DFT results

Crystal & Space group & Theory & Highest magnetic moment on any atom [μB] & net magnetization [T] & abs((N_↑ − N_↓)/(N_↑ + N_↓)) at E$_{F}$ [%] \\
\hline
Sr7Os4O19 & C2/m & r²SCAN & 0.93 & 0.00 & 0.00 \\